Formula	Space group	Theory	Heat of formation [eV atom⁻¹]
VNbO₄	P2₁2₁2	r2SCANh	-2.87
CaSiTeO₆	P6̄c2	DFT-r2SCAN	-2.30
Ca₄O₃	R3̄m	rev-vdW-DF2	-2.65
Sc₃CuO₅	Pbam	r2SCAN+U	-3.28
Mn₃Cu₃S₈	R3̄m	DFT-r2SCAN	-0.63
AgK₃	C2/m	DFT-r2SCAN	0.03
WVO₅	P1̄	r2SCAN+U	-2.29
GaFe₁₂Si₃	R3̄m	DFT-r2SCAN	-0.16